Simulation summary

* HfTiZr₂N₄ [Pmm2], SL with (m, n) = (2, 2): optB88-vdW density of states within about 0.4 eV of the Fermi level 0.289 states/eV per atom